crystal & symmetry & system & method & conduction band minimum below the vacuum level [eV] \\
\hline
C$_{16}$H$_{14}$N$_{2}$O$_{4}$Pb & C2/c & (110) slab, a half layer of H termination above H, from the bulk band edges & HSE06 & 2.37 \\